Computed values

At the r2SCAN + Boltzmann transport with electron-phonon scattering level, B2 IrSc (No. 221) (remark: this method missed its lab check; may not be converged) shows a phonon-limited electrical resistivity at 295 K of 3.17 μΩ-cm and a λ_mfp at 295 K, from ρλ/ρe-ph of 93.6 nm. According to r2SCAN + Boltzmann transport with electron-phonon scattering, B2 AlSc (remark: this method missed its lab check) has a phonon-limited electrical resistivity at 295 K of 14.5 μΩ-cm and a λ_mfp at 295 K, from ρλ/ρe-ph of 13.6 nm. According to RPBE + Boltzmann transport with electron-phonon scattering, L12 Pt3Zn (No. 221) (remark: the same calculation in r2SCAN missed its lab check) has a phonon-limited electrical resistivity at 295 K of 16.9 μΩ-cm and a λ_mfp at 295 K, from ρλ/ρe-ph of 4.02 nm. At the RPBE + Boltzmann transport level, L21 CuRh2Sn (remark: the same calculation in r2SCAN missed its lab check) shows a phonon-limited electrical resistivity at 295 K of 5.45 μΩ-cm, a phonon-limited electrical resistivity at 373 K of 6.93 μΩ-cm and a phonon-limited electrical resistivity at 673 K of 12.2 μΩ-cm. At the RPBE + Boltzmann transport with electron-phonon scattering level, AgO (No. 131) (remark: the same calculation in r2SCAN missed its lab check) shows an a-axis phonon-limited resistivity at 295 K of 109 μΩ-cm, a phonon-limited electrical resistivity along c at 295 K of 63.4 μΩ-cm, a phonon-limited resistivity 3/Tr(σ) at 295 K of 88.0 μΩ-cm and a λ_mfp at 295 K, from ρλ/ρe-ph of 2.12 nm. At the PBEsol + Boltzmann transport with electron-phonon scattering level, hcp Pb (remark: the phonons aren't converged) shows an a-axis phonon-limited resistivity at 295 K of 15.3 μΩ-cm, a phonon-limited electrical resistivity along c at 295 K of 13.1 μΩ-cm, a phonon-limited resistivity 3/Tr(σ) at 295 K of 14.5 μΩ-cm and a λ_mfp at 295 K, from ρλ/ρe-ph of 5.71 nm. According to RPBE + Boltzmann transport, InLi2Pd (No. 216) (remark: the same calculation in r2SCAN missed its lab check) has a phonon-limited electrical resistivity at 295 K of 9.56 μΩ-cm, a phonon-limited electrical resistivity at 373 K of 12.3 μΩ-cm and a phonon-limited electrical resistivity at 673 K of 22.7 μΩ-cm. According to r2SCAN + Boltzmann transport, SiTa2 (No. 140) (remark: this method missed its lab check) has an a-axis phonon-limited resistivity at 295 K of 42.7 μΩ-cm, a phonon-limited electrical resistivity along c at 295 K of 27.9 μΩ-cm and a direction-averaged phonon-limited resistivity at 295 K of 36.3 μΩ-cm. According to r2SCAN + Boltzmann transport, FeSi-type AlPt (remark: this method missed its lab check) has a phonon-limited electrical resistivity at 295 K of 22.5 μΩ-cm, a phonon-limited electrical resistivity at 373 K of 28.8 μΩ-cm and a phonon-limited electrical resistivity at 673 K of 51.5 μΩ-cm. At the RPBE + Boltzmann transport level, HfNi2Si2 (No. 139) (remark: the same calculation in r2SCAN missed its lab check) shows an a-axis phonon-limited resistivity at 295 K of 16.8 μΩ-cm, a phonon-limited electrical resistivity along c at 295 K of 9.11 μΩ-cm and a direction-averaged phonon-limited resistivity at 295 K of 13.1 μΩ-cm. At the PBEsol + Boltzmann transport with electron-phonon scattering level, trigonal BaSi2 (No. 164) (remark: the same calculation in r2SCAN missed its lab check) shows an a-axis phonon-limited resistivity at 295 K of 22.3 μΩ-cm, a phonon-limited electrical resistivity along c at 295 K of 39.8 μΩ-cm, a phonon-limited resistivity 3/Tr(σ) at 295 K of 26.2 μΩ-cm and a λ_mfp at 295 K, from ρλ/ρe-ph of 7.82 nm. According to r2SCAN + Boltzmann transport, Ni3Sn (No. 59) (in the setting with a < b) (remark: this method missed its lab check) has an a-axis phonon-limited resistivity at 295 K of 6.89 μΩ-cm, a phonon-limited electrical resistivity along b at 295 K of 9.35 μΩ-cm, a phonon-limited electrical resistivity along c at 295 K of 7.53 μΩ-cm and a direction-averaged phonon-limited resistivity at 295 K of 7.79 μΩ-cm. At the RPBE + Boltzmann transport level, AlC2Ta3 MAX phase (remark: the same calculation in r2SCAN missed its lab check) shows an a-axis phonon-limited resistivity at 295 K of 24.6 μΩ-cm, a phonon-limited electrical resistivity along c at 295 K of 37.0 μΩ-cm and a direction-averaged phonon-limited resistivity at 295 K of 27.7 μΩ-cm. At the RPBE + Boltzmann transport level, hR6-CaSi2 (remark: the same calculation in r2SCAN missed its lab check) shows an a-axis phonon-limited resistivity at 295 K of 29.6 μΩ-cm, a phonon-limited electrical resistivity along c at 295 K of 28.9 μΩ-cm and a direction-averaged phonon-limited resistivity at 295 K of 29.4 μΩ-cm. According to r2SCAN + Boltzmann transport, W5Si3 (I4/mcm) (remark: this method missed its lab check; the mean free path is too short for Boltzmann transport to be reliable) has an a-axis phonon-limited resistivity at 295 K of 44.8 μΩ-cm, a phonon-limited electrical resistivity along c at 295 K of 54.2 μΩ-cm and a direction-averaged phonon-limited resistivity at 295 K of 47.5 μΩ-cm. According to RPBE + Boltzmann transport, SrAg2Ge2 (I4/mmm) (remark: the same calculation in r2SCAN missed its lab check) has an a-axis phonon-limited resistivity at 295 K of 20.3 μΩ-cm, a phonon-limited electrical resistivity along c at 295 K of 9.47 μΩ-cm and a direction-averaged phonon-limited resistivity at 295 K of 14.7 μΩ-cm. At the PBEsol + Boltzmann transport level, Al5Ni2Zr (No. 139) (remark: the same calculation in r2SCAN missed its lab check) shows an a-axis phonon-limited resistivity at 295 K of 11.1 μΩ-cm, a phonon-limited electrical resistivity along c at 295 K of 25.2 μΩ-cm and a direction-averaged phonon-limited resistivity at 295 K of 13.6 μΩ-cm. According to r2SCAN + Boltzmann transport with electron-phonon scattering, Ni2In-type AlZr2 (remark: this method missed its lab check) has an a-axis phonon-limited resistivity at 295 K of 67.8 μΩ-cm, a phonon-limited electrical resistivity along c at 295 K of 43.3 μΩ-cm, a phonon-limited resistivity 3/Tr(σ) at 295 K of 57.1 μΩ-cm and a λ_mfp at 295 K, from ρλ/ρe-ph of 2.23 nm. According to PBEsol + Boltzmann transport with electron-phonon scattering, HgY (No. 221) (remark: the same calculation in r2SCAN missed its lab check) has a phonon-limited electrical resistivity at 295 K of 43.4 μΩ-cm and a λ_mfp at 295 K, from ρλ/ρe-ph of 2.71 nm. According to r2SCAN + Boltzmann transport with electron-phonon scattering, Li2PtSb (No. 216) (remark: this method missed its lab check) has a phonon-limited electrical resistivity at 295 K of 16.5 μΩ-cm and a λ_mfp at 295 K, from ρλ/ρe-ph of 7.05 nm. At the RPBE + Boltzmann transport level, C15 Mo2Zr (remark: the same calculation in r2SCAN missed its lab check) shows a phonon-limited electrical resistivity at 295 K of 13.5 μΩ-cm, a phonon-limited electrical resistivity at 373 K of 17.5 μΩ-cm and a phonon-limited electrical resistivity at 673 K of 32.8 μΩ-cm. According to PBEsol + Boltzmann transport with electron-phonon scattering, OsSi (Pm-3m) (remark: the same calculation in r2SCAN missed its lab check) has a phonon-limited electrical resistivity at 295 K of 4.24 μΩ-cm and a λ_mfp at 295 K, from ρλ/ρe-ph of 36.7 nm. At the PBEsol + Boltzmann transport level, ScCu2 (I4/mmm) (remark: the same calculation in r2SCAN missed its lab check) shows an a-axis phonon-limited resistivity at 295 K of 11.2 μΩ-cm, a phonon-limited electrical resistivity along c at 295 K of 13.6 μΩ-cm and a direction-averaged phonon-limited resistivity at 295 K of 11.9 μΩ-cm. According to r2SCAN + Boltzmann transport, LuRu (No. 221) (remark: this method missed its lab check) has a phonon-limited electrical resistivity at 295 K of 6.94 μΩ-cm, a phonon-limited electrical resistivity at 373 K of 8.85 μΩ-cm and a phonon-limited electrical resistivity at 673 K of 15.7 μΩ-cm.